DFT-PBE gives AgCuAl2 (P3m1) a ⟨vF⟩ of 8.597 10⁵ m/s.
PET-OMAD-S+D3(BJ) (machine-learned potential) predicts that InAlO3 (R3m) has a Voigt–Reuss–Hill shear modulus of 87.81 GPa, an E_VRH of 229.6 GPa, a c11 of 303.2 GPa, a c12 of 162.9 GPa, a c13 of 132.6 GPa and a c33 of 324.8 GPa.
DFT-r2SCAN predicts that Ba2RuTaO6 (Fm-3m) has an electronic DOS in a window of about ±0.2 eV centered on the Fermi energy of 0.322 states/eV per atom, a spin polarisation near the Fermi level of -99.84 % and a largest local magnetic moment (spin contribution) of 0.778 μ_B.
DFT-r2SCAN predicts that La3ZnAg2 (P-3m1) has an enthalpy of formation of -0.3 eV/atom.
PET-MAD-S 1.6+D3(BJ) (machine-learned potential) predicts that zinc-blende AlP has a directionally averaged lattice thermal conductivity κL at 300 K of 121.7 W/(m K) and a mean κ_lat of the monoisotopic crystal at T = 300 K of 121.7 W/(m K). Measurements on it find a thermal conductivity of 90 W/(m K) (zincblende, 298 K).
DFT-PBEsol gives IrAgNiAl3 (P4mm) a c33 of 165.4 GPa, a c44 of 86.03 GPa, a ħω_p (directional average) of 5.372 eV, an in-plane Drude plasma frequency of 5.129 eV, a Drude ħω_p (c-axis component) of 5.828 eV and a ρ × λ (directional average) of 14.68 10⁻¹⁶ Ω m².
DFT-PBEsol predicts that ScInN2 (P4/mmm) has a c13 of 128.1 GPa, a c33 of 309.9 GPa, a c44 of 130.1 GPa, a Voigt-Reuss-Hill Poisson ratio ν_VRH of 0.242, a vL (polycrystal) of 7.367 km s⁻¹ and a polycrystalline transverse sound velocity of 4.295 km s⁻¹.
DFT-r2SCAN gives zinc-blende BN (-1% biaxial strain in the (111) plane) a reciprocal of the direction-averaged inverse hole effective mass of 0.502 m₀, an E_strain of 4.361 meV/atom and a mean in-plane normal stress in the tension-positive convention of -11.34 GPa.